Simulation summary

crystal	symmetry	system	method	remark	result
rhombohedral indium chromium oxide InCrO2	R-3m	(11-20) plane strained biaxially by +1.5%, remaining dimensions unchanged	MACE-MPA-0 (machine-learned potential)	without LO-TO splitting	ω_max(Γ) 550 1/cm
orthorhombic strontium magnesium zirconium oxide SrMg2Zr2O7	Imm2	-	PBEsol	-	bulk elastic modulus 147 GPa
tetragonal Al3N2P	I-4m2	-	HISS	-	Θ_D (elastic) 768.4 K
Ni9Ga2Ge	P-3m1	-	PET-OMat-S (machine-learned potential)	-	S-wave velocity of the polycrystalline material 2.954 km s⁻¹; Θ_D (elastic) 437.2 K